Formula	Space group	Method	Result
K5Se3	I4/m	r2SCAN+rVV10	mean Bader basin volume (K) 22.1 Å³; mean Bader basin volume (Se) 45.1 Å³
TaVWMo	F-43m	r²SCAN	mean Bader basin volume (Ta) 15.8 Å³; mean Bader basin volume (V) 11.1 Å³; mean Bader basin volume (W) 18.8 Å³; mean Bader basin volume (Mo) 16.8 Å³
La6Bi3SbSe2	C2/m	r2SCAN+rVV10	mean Bader basin volume (La) 24.6 Å³; mean Bader basin volume (Bi) 45.3 Å³; mean Bader basin volume (Sb) 43.9 Å³; mean Bader basin volume (Se) 36.0 Å³
Ca2LaZn2In2	R-3m	r²SCAN	mean Bader basin volume (Ca) 18.2 Å³; mean Bader basin volume (La) 25.2 Å³; mean Bader basin volume (Zn) 25.2 Å³; mean Bader basin volume (In) 40.1 Å³
La11Mg9Ni4	Cmmm	r²SCAN	mean Bader basin volume (La) 29.5 Å³; mean Bader basin volume (Mg) 25.2 Å³; mean Bader basin volume (Ni) 29.4 Å³
HfTiSn	P4/nmm	r²SCAN	mean Bader basin volume (Hf) 17.8 Å³; mean Bader basin volume (Ti) 14.0 Å³; mean Bader basin volume (Sn) 30.0 Å³
MnCoCuGa	F-43m	r²SCAN	mean Bader basin volume (Mn) 11.2 Å³; mean Bader basin volume (Co) 13.0 Å³; mean Bader basin volume (Cu) 12.9 Å³; mean Bader basin volume (Ga) 13.2 Å³
Sb17S27	P1	r2SCAN+rVV10	mean Bader basin volume (Sb) 21.1 Å³; mean Bader basin volume (S) 27.0 Å³
strontium amide	P2_1/c	r²SCAN	mean Bader basin volume (Sr) 18.3 Å³; mean Bader basin volume (N) 20.0 Å³; mean Bader basin volume (H) 5.6 Å³
Rb2Sc2Sb2S	I4/mmm	r2SCAN+rVV10	mean Bader basin volume (Rb) 31.7 Å³; mean Bader basin volume (Sc) 12.1 Å³; mean Bader basin volume (Sb) 53.7 Å³; mean Bader basin volume (S) 26.2 Å³
Ag3Ge4Te8	C2/m	r2SCAN+rVV10	mean Bader basin volume (Ag) 19.5 Å³; mean Bader basin volume (Ge) 18.6 Å³; mean Bader basin volume (Te) 31.9 Å³
Ni4PtSn	P6/mmm	r²SCAN	mean Bader basin volume (Ni) 11.2 Å³; mean Bader basin volume (Pt) 17.5 Å³; mean Bader basin volume (Sn) 15.0 Å³
erbium ultraphosphate	C2/c	r²SCAN	mean Bader basin volume (Er) 12.1 Å³; mean Bader basin volume (P) 2.9 Å³; mean Bader basin volume (O) 16.0 Å³
Sr4Ca5	I4/mmm	r²SCAN	mean Bader basin volume (Sr) 38.2 Å³; mean Bader basin volume (Ca) 57.4 Å³
Ba6Sn2P	P2_1/c	r²SCAN	mean Bader basin volume (Ba) 37.9 Å³; mean Bader basin volume (Sn) 73.1 Å³; mean Bader basin volume (P) 40.0 Å³
C5H6AgNO3	P2_1/c	r2SCAN+rVV10	mean Bader basin volume (Ag) 19.8 Å³; mean Bader basin volume (C) 6.8 Å³; mean Bader basin volume (O) 15.3 Å³; mean Bader basin volume (N) 13.8 Å³; mean Bader basin volume (H) 5.4 Å³